First-principles data

Calculations on Cs2CoP2 in Cmcm (double counting: fixed, kelvin: 600) with PBEsol+DMFT at 600 K with a fixed double counting, paramagnetic yield a calculated paramagnetic-phase band gap from dynamical mean-field theory of 0.0 eV, a mass enhancement m*/m from DFT+DMFT of 6.5, a γ per formula unit (DMFT) of 55.7 mJ/(mol K²), a largest persistent on-site moment along one axis in the paramagnetic DMFT solution of 1.0 μB and a largest DMFT instantaneous local moment m_inst along the spin quantisation axis of 1.45 μB.
Calculations on La3CoO6 in Cmc2_1 (double counting: following, kelvin: 600) with PBEsol+DMFT at 600 K with no U on the anions, paramagnetic yield a calculated paramagnetic-phase band gap from dynamical mean-field theory of 1.1 eV, a largest persistent on-site moment along one axis in the paramagnetic DMFT solution of 3.5 μB and a largest DMFT instantaneous local moment m_inst along the spin quantisation axis of 3.56 μB.
With PBEsol+DMFT at 600 K with U = 3.9 eV, paramagnetic, we obtain for Na2TcI6 in R-3 (u: 3.9, double counting: following, kelvin: 600) a calculated paramagnetic-phase band gap from dynamical mean-field theory of 1.3 eV, a largest persistent on-site moment along one axis in the paramagnetic DMFT solution of 2.9 μB and a largest DMFT instantaneous local moment m_inst along the spin quantisation axis of 3.16 μB.
Calculations on FePd2Se2 in Ibam (double counting: fixed, kelvin: 600) with PBEsol+DMFT at 600 K with a fixed double counting, paramagnetic yield a calculated paramagnetic-phase band gap from dynamical mean-field theory of 0.0 eV, a mass enhancement m*/m from DFT+DMFT of 2.6, a γ per formula unit (DMFT) of 18.7 mJ/(mol K²), a largest persistent on-site moment along one axis in the paramagnetic DMFT solution of 1.3 μB and a largest DMFT instantaneous local moment m_inst along the spin quantisation axis of 2.23 μB.
With PBEsol+DMFT at 600 K with a fixed double counting, paramagnetic, we obtain for L12 Fe3Ge (double counting: fixed, kelvin: 600) a calculated paramagnetic-phase band gap from dynamical mean-field theory of 0.0 eV, a mass enhancement m*/m from DFT+DMFT of 4.5, a γ per formula unit (DMFT) of 134.5 mJ/(mol K²), a largest persistent on-site moment along one axis in the paramagnetic DMFT solution of 1.7 μB and a largest DMFT instantaneous local moment m_inst along the spin quantisation axis of 2.30 μB.
With PBEsol+DMFT at 600 K with a fixed double counting, paramagnetic, we obtain for ZrMn4P2 in P4_2/mnm a calculated paramagnetic-phase band gap from dynamical mean-field theory of 0.0 eV, a mass enhancement m*/m from DFT+DMFT of 2.2, a γ per formula unit (DMFT) of 41.2 mJ/(mol K²), a largest DMFT instantaneous local moment m_inst along the spin quantisation axis of 2.26 μB and a largest persistent on-site moment along one axis in the paramagnetic DMFT solution of 1.0 μB.
With PBEsol+DMFT at 600 K with a fixed double counting, paramagnetic, we obtain for KNi4S4 in I4/m (double counting: fixed, kelvin: 600) a calculated paramagnetic-phase band gap from dynamical mean-field theory of 0.0 eV, a mass enhancement m*/m from DFT+DMFT of 1.5, a γ per formula unit (DMFT) of 26.1 mJ/(mol K²), a largest persistent on-site moment along one axis in the paramagnetic DMFT solution of 0.2 μB and a largest DMFT instantaneous local moment m_inst along the spin quantisation axis of 1.09 μB.
With PBEsol+DMFT at 600 K, paramagnetic, we obtain for Sr2MnO3(OH) in P2_1 (double counting: following, kelvin: 600) a calculated paramagnetic-phase band gap from dynamical mean-field theory of 1.3 eV, a largest persistent on-site moment along one axis in the paramagnetic DMFT solution of 3.8 μB and a largest DMFT instantaneous local moment m_inst along the spin quantisation axis of 3.92 μB.
Calculations on ScZr7Co16In8 in Fm-3m (double counting: fixed, kelvin: 600) with PBEsol+DMFT at 600 K with a fixed double counting, paramagnetic yield a calculated paramagnetic-phase band gap from dynamical mean-field theory of 0.0 eV, a mass enhancement m*/m from DFT+DMFT of 2.1, a γ per formula unit (DMFT) of 259.3 mJ/(mol K²), a largest persistent on-site moment along one axis in the paramagnetic DMFT solution of 0.5 μB and a largest DMFT instantaneous local moment m_inst along the spin quantisation axis of 1.49 μB.
With PBEsol+DMFT at 600 K with a fixed double counting, paramagnetic, we obtain for Mn2BeB2 in Immm (double counting: fixed, kelvin: 600) a calculated paramagnetic-phase band gap from dynamical mean-field theory of 0.0 eV, a mass enhancement m*/m from DFT+DMFT of 2.6, a γ per formula unit (DMFT) of 38.1 mJ/(mol K²), a largest persistent on-site moment along one axis in the paramagnetic DMFT solution of 1.0 μB and a largest DMFT instantaneous local moment m_inst along the spin quantisation axis of 2.13 μB.
Calculations on NiPdO2 in R-3m (j: 0.3, double counting: following, kelvin: 600) with PBEsol+DMFT at 600 K with J = 0.3 eV, paramagnetic yield a calculated paramagnetic-phase band gap from dynamical mean-field theory of 0.0 eV, a mass enhancement m*/m from DFT+DMFT of 2.0, a γ per formula unit (DMFT) of 16.4 mJ/(mol K²), a largest persistent on-site moment along one axis in the paramagnetic DMFT solution of 0.6 μB and a largest DMFT instantaneous local moment m_inst along the spin quantisation axis of 1.27 μB.
With PBEsol+DMFT at 600 K with a fixed double counting, paramagnetic, we obtain for VReMn in I4mm (double counting: fixed, kelvin: 600) a calculated paramagnetic-phase band gap from dynamical mean-field theory of 0.0 eV, a mass enhancement m*/m from DFT+DMFT of 1.8, a γ per formula unit (DMFT) of 16.9 mJ/(mol K²), a largest persistent on-site moment along one axis in the paramagnetic DMFT solution of 1.1 μB and a largest DMFT instantaneous local moment m_inst along the spin quantisation axis of 2.30 μB.